DFT results

formula, system, method, remark, result
one strontium atom on an unsupported 1T-phase PtS2 monolayer with one sulfur vacancy on the upper side, transition state for permeation through the layer, r²SCAN+rVV10, -, "deformation energy, E_def, of the 2D sheet 4.90 eV"
single Br atom on a pristine freestanding 1H-WSe2 monolayer, at the penetration transition state, r²SCAN+rVV10, bonds of the sheet break open; new bonds form within the sheet, "membrane deformation energy 7.74 eV; total magnetic moment 1 μ_B; magnitude of the largest atomic moment opposing the main one, in its PAW sphere 0.35 μ_B; maximum local moment magnitude, PAW-sphere integrated 0.50 μ_B"